Calculated properties

Formula	Space group	Functional	Result
Ba₂Cu₇Al₁₂	P-6, hexagonal	r²SCAN	V/N 17.2 Å^3/atom
Ba₄LaSe₅	I4/mmm, tetragonal	r2SCAN+rVV10	CIE L* 43; a* (CIELAB colour) 0.00; CIE 1976 b* coordinate -12; metric chroma C*ab 12
CaMg₂In	F-43m, cubic	r²SCAN	Bader volume averaged over Ca sites 15.4 Å^3; Bader volume averaged over Mg sites 17.3 Å^3; Bader volume averaged over In sites 49.4 Å^3
Fr₂AgMoCl₆	Fm-3m, cubic	HSE	theoretical Eg (direct) 2.81 eV